* SnSiGe₂O₈ in P2, no. 3: PBE+D3 E_mix (ref. SnGe₃O₈ and SnSi₃O₈, both P2) -6.388 meV per atom